Calculated properties

Task: estimate the rev-vdW-DF2 result for Cu(dmap)2 adsorbed on Al-terminated θ-CuAl2(001) (dmap: 1-dimethylamino-2-propoxide).
Answer: shortest bond from adsorbate Cu to surface Al 2.31 Å, shortest bond from adsorbate O to surface Al 1.80 Å, shortest bond from adsorbate N to surface Al 2.26 Å, longest C-C bond length within the adsorbate 1.54 Å, longest Cu-O bond length within the adsorbate 2.19 Å and longest C-O bond length within the adsorbate 1.42 Å